First-principles data

When CsDySe2 (space group R-3m) is calculated with r²SCAN, the energy of formation is -2.02 eV per atom.
When Ti2SiC (space group P63/mmc) is calculated with r²SCAN, the energy of formation is -0.86 eV per atom.
We ran r²SCAN on intermetallic LaPdTl (space group P-62m) and found that its energy of formation is -0.75 eV per atom.
When Sr2ZnGe2O7 (space group P-421m) is calculated with r²SCAN, the energy of formation is -2.38 eV per atom.
When ErZnAsO (space group P4/nmm) is calculated with r²SCAN, the energy of formation is -2.06 eV per atom.
We ran r²SCAN on ordered Sn0.125Ge0.875 (space group P-43m) and found that its energy of formation is 0.04 eV per atom.
When AgAlSeS (space group Cc) is calculated with HSEsol, the energy of formation is -0.82 eV per atom.
We ran r2SCAN+rVV10 on Bi2Sn3Te2S4 (space group R-3m) and found that its energy of formation is -0.38 eV per atom.
When Bi24OsAs7S48 (space group P1) is calculated with r2SCAN+rVV10, the energy of formation is -0.32 eV per atom.
We ran r2SCAN+U on the lanthanum uranium oxide La3U2O10 (space group Cm) and found that its energy of formation is -3.69 eV per atom.
We ran r²SCAN on Co3Ni4 (space group I4/mmm) and found that its energy of formation is 0.00 eV per atom.
We ran r²SCAN on TbNi4B (space group P6/mmm) and found that its energy of formation is -0.48 eV per atom.
When SrNi2Ir3 (space group P6/mmm) is calculated with r²SCAN, the energy of formation is -0.16 eV per atom.
When the lithium zinc gallium selenide LiZn2GaSe4 (space group I-4) is calculated with r2SCAN+rVV10, the energy of formation is -0.92 eV per atom.
When the calcium nickel cobalt nitride Ca2NiCoN2 (space group Pmmm) is calculated with r²SCAN, the energy of formation is -0.74 eV per atom.
When intermetallic ZrAuAl (space group Pnma) is calculated with r²SCAN, the energy of formation is -0.69 eV per atom.
When the nickel zirconium oxide NiZrO3 (space group R-3) is calculated with r2SCAN+U, the energy of formation is -2.67 eV per atom.
When Zn16Si17Sb31 (space group C2) (spin-restricted) is calculated with HSEsol, the energy of formation is -0.01 eV per atom.
We ran r2SCAN+rVV10 on fct CoPt and found that its energy of formation is -0.13 eV per atom.
We ran r²SCAN on the strontium lead niobium oxide Sr23PbNb4O32 (space group Cm) and found that its energy of formation is -2.91 eV per atom.
When PbBe15Te8S8 (space group C2) is calculated with r2SCANh, the energy of formation is -0.72 eV per atom.
Experiment gives Na2O (Fm-3m) a formation enthalpy of -99.4 kcal/mol (anti-fluorite, 298 K). When disodium oxide (space group Fm-3m) is calculated with r2SCAN+rVV10, the energy of formation is -1.38 eV per atom.
We ran r²SCAN on Sc2PCl2 (space group P-3m1) and found that its energy of formation is -2.11 eV per atom.
When the lutetium gallium oxide LuGaO3 (space group P63cm) is calculated with r²SCAN, the energy of formation is -2.97 eV per atom.
We ran r2SCAN+rVV10 on potassium dititanate (space group C2/m) and found that its energy of formation is -2.95 eV per atom.
We ran r²SCAN on scheelite-type hafnium germanate and found that its energy of formation is -2.84 eV per atom.
When In28Ga3O45(BO3) (space group P1) (no spin) is calculated with r²SCAN, the energy of formation is -1.84 eV per atom.
When Hf4NiGa (space group P4/mcc) is calculated with r²SCAN, the energy of formation is -0.38 eV per atom.
When the actinium indium telluride Ac2InTe (space group Cmcm) is calculated with r2SCAN+rVV10, the energy of formation is -1.20 eV per atom.
When In2GeTe (space group I-42d) is calculated with HSEsol, the energy of formation is -0.20 eV per atom.
When the holmium magnesium germanide Ho2MgGe2 (space group P4/mbm) is calculated with r²SCAN, the energy of formation is -0.88 eV per atom.
We ran r2SCAN+rVV10 on the rubidium copper zirconium telluride RbCuZrTe3 (space group P21/m) and found that its energy of formation is -0.95 eV per atom.